Calculated properties

[PBE+D3(BJ)] SbBiSeTe2 in R3m, No. 160, 2D form, 3 ML (remark: doubtful: the gap is so narrow that the bands may be inverted): electron effective mass = 0.08 m₀
[PBE+D3(BJ)] Janus SnSSe in P3m1, No. 156, 2D form, 2 ML: electron effective mass = 0.34 m₀
[LDA] Mg4SnGeSi2N8 in P1, No. 1: electron effective mass = 0.31 m₀
[mBJ] HfSn2GeO8 in P2/m: electron effective mass = 0.35 m₀
[GGA-PBEsol] YLu3Ni4Sb4 in P-43m, No. 215 (remark: doubtful: the gap is so narrow that the bands may be inverted): electron effective mass = 0.71 m₀
[GGA-PBE] NaBiSO in I41md, No. 109: electron effective mass = 0.39 m₀
[GGA-PBEsol] LaYNb2O8 in C2, No. 5 (remark: doubtful): electron effective mass = 1.28 m₀
[rev-vdW-DF2] Ge4SSeTe2 in Pmm2, No. 25 (remark: doubtful: the gap is so narrow that the bands may be inverted): electron effective mass = 0.15 m₀
[GGA-PBEsol] Li2BaMgAs2O8 in P-3, No. 147: electron effective mass = 0.49 m₀
[GGA-PBE] W3S5Se in Cm, No. 8, 2D form, number of layers: 1: electron effective mass = 0.31 m₀
[GGA-PBE] Cu3VSe3S in R3m, No. 160: electron effective mass = 1.62 m₀
[GGA-PBEsol] SnSi2S5O in P1, No. 1 (remark: doubtful): electron effective mass = 0.61 m₀
[r²SCAN] Mg2Cd2ZnHg3Te8 in Cm, No. 8: electron effective mass = 0.08 m₀
[BLYP] Li4CdP2 in R-3m (remark: doubtful): electron effective mass = 0.54 m₀
[GGA-PBEsol] NbV3O10 in Pm, No. 6: electron effective mass = 1.17 m₀
[r²SCAN+D3(BJ)] Mo3S4SeTe in Cm, No. 8, 2D form, 2 ML: electron effective mass = 0.52 m₀